First-principles data

With DFT-PBEsol, we obtain for CuAlF$_{6}$ in R-3 a net magnetic moment μ of 0.25 μB/atom. Calculations on Ti$_{2}$FeIr$_{2}$PdAl$_{2}$ in P-4m2 ((001) plane strained biaxially by +2%, remaining dimensions unchanged) with HSE12s yield a net magnetic moment μ of 0.27 μB/atom. With PBEsol+U, we obtain for MgVO3 in Cmcm (-2% uniaxial strain along [001]) a net magnetic moment μ of 0.20 μB/atom. Calculations on VWS4 in Amm2 with r2SCAN+rVV10 yield a net magnetic moment μ of 0.16 μB/atom.